With HSE06, we obtain for polar orthorhombic (Pca21) HfO2 with Ca on 9.38% of the cation sites and compensating vacancies on 4.69% of the O sites (stress-free, one quasi-random Hf29Ca3O61 cell, single domain, axis 1 the long one and 3 along the polarization as counted from fluorite) (remark: not checked against measurements; the polar phase is strongly distorted; a more distorted form of the stress-free polar phase is lower) a piezoelectric stress constant e33 of -0.32 C/m2, a piezoelectric stress constant e31 of 0.23 C/m2, a piezoelectric stress constant e32 of -1.53 C/m2, a piezoelectric stress constant e15 of 0.23 C/m2 and a piezoelectric stress constant e24 of 0.45 C/m2.
Calculations on polar orthorhombic (Pca2_1) ZrO2, Mo on 6.25% of cation sites, compensating cation vacancies on 3.12% of cation sites (0 GPa, Zr29Mo2O64 quasirandom supercell, single configuration, single domain, 1-axis on the long axis, 3-axis on the polarization vector as defined from cubic fluorite) with HSE06 (remark: not checked against measurements) yield a piezoelectric stress constant e33 of -1.86 C/m2, a piezoelectric stress constant e31 of -3.20 C/m2, a piezoelectric stress constant e32 of -2.44 C/m2, a piezoelectric stress constant e15 of -0.60 C/m2 and a piezoelectric stress constant e24 of 0.38 C/m2.
Calculations on Pca2₁ Hf0.5Zr0.5O2 with 12.5% Fe on cation sites, compensated by vacancies on 3.12% of O sites (0 GPa, Hf14Zr14Fe4O62 quasirandom supercell, single configuration, single domain, 1-axis on the long axis, 3-axis on the polarization vector as defined from cubic fluorite) with PBEsol (remark: not checked against measurements) yield a piezoelectric stress constant e33 of -1.40 C/m2, a piezoelectric stress constant e31 of -1.70 C/m2, a piezoelectric stress constant e32 of -1.67 C/m2, a piezoelectric stress constant e15 of -0.19 C/m2 and a piezoelectric stress constant e24 of 0.47 C/m2.
Calculations on polar orthorhombic (Pca2_1) ZrO2, Y on 6.25% of cation sites, Gd on 6.25% of cation sites, compensating O vacancies on 3.12% of O sites (0 GPa, Zr28Y2Gd2O62 quasirandom supercell, single configuration, single domain, 1-axis on the long axis, 3-axis on the polarization vector as defined from cubic fluorite) with r2SCAN+rVV10 (remark: not checked against measurements; a more distorted form of the stress-free polar phase is lower) yield a piezoelectric stress constant e33 of -1.00 C/m2, a piezoelectric stress constant e31 of -0.10 C/m2, a piezoelectric stress constant e32 of -1.21 C/m2, a piezoelectric stress constant e15 of 0.04 C/m2 and a piezoelectric stress constant e24 of 0.81 C/m2.